Calculated properties

## gas-phase oxidative addition Pt(CH3)2(cod) + SiH2Cl2 → Pt(SiH2Cl)(CH3)2(cod)Cl, cod: 1,5-cyclooctadiene
ωB97X-D3(BJ) results
Pt Hirshfeld charge (first reactant): 0.36 e
d(Si–Cl) of the reacting bond in the second reactant: 2.04 angstrom
Si-Cl Mayer BO (reacting bond, reactant 2): 1.18
silicon partial charge in reactant 2 (Hirshfeld scheme): 0.35 e